Formula & Symmetry & Case & Theory & Result \\
\hline
RbCrS2 & No. 160 & - & PBEsol & volume 20.8 Å³/atom \\
CdZnSSe & P3m1 & -2.4% biaxial strain in the (0001) plane & HSE06 & lattice constant a 3.995 Å; lattice constant c 20.48 Å; density 5.085 g/cm³; mean distance to the nearest neighbour 2.435 Å; shortest distance from Cd to its first shell of neighbours 2.505 Å; longest distance from Cd to its first shell of neighbours 2.642 Å \\